First-principles data

Compound; Symmetry; Case; Functional; Remark; CBM effective mass [mₑ]
ScSbSe2Te; R3m; -; LAK; -; 0.57
Sb4Se3Te3; Pm; -; DFT (LDA); doubtful: the gap is so narrow that the bands may be inverted; 0.29
KCsTeCl6; F-43m, cubic; -; revPBE+D3; -; 0.67
SnO; Pmn21; sheet, 4 layers; DFT (LDA); doubtful: this method may have relaxed the cell to another structure than the given one; 0.24
Cd2MgK3F9; P-3m1, trigonal; -; DFT-PBEsol; -; 0.50
AgNa3F4; Pm-3m, cubic; -; PBE+rVV10L; -; 0.49
Sb2AsPO8; -; two-dimensional (2D) nanosheet; DFT-PBEsol; -; 0.74
Zn2MgBa3B3O9F3; R3, rhombohedral; -; vdW-DF-cx; -; 0.49
GeSeS; I2_12_12_1, orthorhombic; -; DFT-PBEsol; -; 0.51
lithium gallium disulfide; P-3m1, trigonal; -; PW91; -; 0.39
ordered Ga0.4Al0.6As0.4P0.6; Cm, monoclinic; -; DFT (LDA); doubtful; 0.34
ZrSnS4; Imma; -; PW91; doubtful: the gap is so narrow that the bands may be inverted; 0.21
TiBr3Cl; C2, monoclinic; -; DFT-r2SCAN; doubtful; 4.52
ordered Na0.75Li0.25CuO; Imm2, orthorhombic; -; PBEsol+U; -; 0.66
yttrium orthoniobate; P2/c, monoclinic; -; DFT-PBEsol; doubtful; 1.79
Al4AsP2Sb; Pmm2; -; DFT-PBEsol; -; 0.26
Pb2GeSi3C6; P31m; -; DFT-PBE; -; 0.42
In6PAs5; Pm, monoclinic; -; DFT-r2SCAN; doubtful: the gap is so narrow that the bands may be inverted; 0.02
ScInO3; R3c, rhombohedral; -; DFT-PBE; -; 0.40
Mg2PbS3O12; P6_3/m, hexagonal; -; DFT-r2SCAN; -; 1.60
ordered In0.5Al0.5Se; -; two-dimensional (2D) nanosheet; DFT-PBE; doubtful; 0.56
CdYCsTe2Se; Cmcm, orthorhombic; -; DFT-PBE; -; 0.32
ordered Sc0.6Al0.2In0.2N; Imm2, orthorhombic; -; DFT-PBEsol; doubtful; 0.39
ordered W0.5Mo0.5STe; Cm, monoclinic; two-dimensional (2D) nanosheet, 2L; GLLB-SC; -; 0.48
zirconium chloronitride; R-3m, rhombohedral; two-dimensional (2D) nanosheet, 1L; rev-vdW-DF2; -; 0.58
Na2LiAg2F5; Imm2; -; vdW-DF; -; 0.54
BiScO2S; Cmcm, orthorhombic; -; DFT-PBEsol; -; 0.54
HgSbSe3; -; two-dimensional (2D) nanosheet; DFT-PBEsol; -; 0.13
Mg3ZnO4; Cmmm; -; PBEsol+D3; -; 0.30
PtSnS2Se2; Pm, monoclinic; two-dimensional (2D) nanosheet, 2L; DFT (LDA); doubtful: the k-points may have missed a band edge, or a crossing of bands; 1.42
pyrochlore-type lanthanum zirconium oxide; -; -; revPBE; -; 1.08
Na2Sb2Te3Se; Pm; -; DFT-PBEsol; -; 0.14